Simulation summary

Formula, System, Method, Remark, Lower limit of log10 of the uptake-rate ratio Mo(110)/Si₃N₄ at 250 °C, Upper limit of log10 of the uptake rate on Mo(110) over that on Si₃N₄ at 250 °C
clean Mo(110) vs. a-Si₃N₄ bearing 4.3 NH₂/nm² and 4.3 NH/nm², "initial uptake of MoCl5 after the inhibitor trichloro(propyl)silane (100 Pa; a full layer wherever it stays), precursor gas at 10 Pa", transition-state theory on optB88-vdW//r2SCAN+rVV10 (no better than guessing on published processes), "r2SCAN+rVV10 missed its lab check on sticking probabilities; first steps on ideal surfaces, not a film's selectivity; one patch of a glass that a learned potential made; the limits are for a further step that takes 1 s or no time; the slab has a lower form; this approach missed its lab check on selectivity; uptake on Mo(110) is rough; uptake on Si3N4 is rough", 14.8, 17.1